HSEsol predicts that Sc4TiN5 (space group I4/mmm) has a density of states within about 0.2 eV of the Fermi level of 0.122 states/eV per atom.
hybrid DFT (HSE06) predicts that the aluminum(10-11) surface (space group R-3m, rhombohedral) (12.2-Å-thick slab) has a density of states within about 0.2 eV of the Fermi level of 0.382 states/eV per atom.
DFT-PBEsol predicts that the Sc4Ir3(0001) surface (space group R-3m, rhombohedral) (14.6-Å-thick slab) has a density of states within about 0.2 eV of the Fermi level of 0.567 states/eV per atom.
DFT-PBEsol predicts that the FePt2(10-10) surface (space group P6_3/mmc, hexagonal) (14.9-Å-thick slab) has a density of states within about 0.2 eV of the Fermi level of 0.781 states/eV per atom, a spin polarisation near the Fermi level of -42.44 % and a largest spin moment on one atom of 3.291 μB.
N12 gives the Ta3Mo(100) surface (space group C2/m, monoclinic) (13.8-Å-thick slab) a density of states within about 0.2 eV of the Fermi level of 1.149 states/eV per atom.
hybrid DFT (HSE06) gives the CaSc4Ga5(101) surface (space group P4/mmm, tetragonal) (9.9-Å-thick slab) a density of states within about 0.2 eV of the Fermi level of 0.396 states/eV per atom.
r2SCAN+SOC predicts that the (110) surface of La5AgIn4 (space group P4/mmm) (10.4 Å film) has a density of states within about 0.2 eV of the Fermi level of 0.858 states/eV per atom.
N12 predicts that the V2MoMn(110) surface (space group F-43m, cubic) (8.3-Å-thick slab) has a density of states within about 0.2 eV of the Fermi level of 1.167 states/eV per atom.